AgGaTe2 (I-42d): theory against experiment

Lattice thermal conductivity at 300 K
- calculated, Boltzmann equation in PET-MAD, on a structure that the potential relaxed and DFT didn't, by the Boltzmann equation in a learned potential: 2.35 W/(m K)
- measured: 1 W/(m K) (thermal conductivity, chalcopyrite, 300 K)